First-principles data

bare cubic TaN(100), distorted, trimethoxy(propyl)silane adsorbed, lateral cell area: 1.54 nm²
functional: r2SCAN+rVV10
remark: a structure isn't fully relaxed; the ideal slab's distortion is peculiar to this cell
closest approach of the molecule's Si to any surface N atom: 1.74 Å
closest approach of the molecule's O to any surface Ta atom: 2.19 Å
Δd_max(Si–O)/d0 upon adsorption: 15 %
total Bader charge of the adsorbed molecule: 0.00 e